First-principles data

Within r²SCAN, F_C-Mg_Si in 4H-SiC (4H polytype, +1 charge state, Si site with 4 C neighbors at 1.88–1.89 Å and C site with 4 Si neighbors at 1.88–1.90 Å) (remark: such values missed their lab check) is found to have a ΔEB(C 1s) relative to the perfect crystal (initial state, mean of 2 atoms 3.6 Å from the defect centre) of 0.70 eV, a ΔEB(C 1s) relative to the perfect crystal (initial state, mean of 2 atoms 3.9 Å from the defect centre) of 0.89 eV, a ΔEB(Si 2p) relative to the perfect crystal (initial state, mean of 2 atoms 3.9 Å from the defect centre) of -0.06 eV and an initial-state Si 2p core-level binding energy shift relative to the pristine crystal for an atom 4.0 Å from the defect center of -0.02 eV.